First-principles data

crystal & symmetry & theory & remark & result \\
\hline
Fe9Nb2Tb & R-3m, No. 166 & r2SCAN & 4f moments left out & net magnetization 1.52 μB per atom \\
MgSiAsP & I212121 & r²SCAN+rVV10 & - & volume per atom 21.9 Å3/atom \\